W in Im-3m, solute Sn on the (110) surface, unreconstructed, with the step along [1-11], on the vicinal (5 4 -1) surface with terraces 11.6 Å wide, one Sn per 8.2 Å of step, relative to Sn in place of a top-layer W atom in the terrace's middle | RPBE on rescaled PBEsol geometries (remark: not checked against measurements) | site energy for substitution of a step-edge W atom: -0.43 eV | relative energy of the step-bound adatom configuration (additional W atom taken at the bulk energy per atom): -0.46 eV | site energy as a terrace adatom (extra W atom referenced to the bulk): 0.16 eV
scandium trialuminide in No. 221, substitutional Ni on the Sc sublattice at an anti-phase boundary on (111), shift vector (1/2)[1-10], taking its bulk site as zero | PBEsol on rescaled r2SCAN geometries (VASP) (remark: not checked against measurements; the reference site may not be converged; a lower structure may be missing) | site energy at 1.2 Å from the fault center with 11 Al and 1 Sc neighbors: -0.507 eV | relative energy of the site adjacent to 12 aluminum atoms at a distance of 3.5 Å from the middle of the fault: -0.092 eV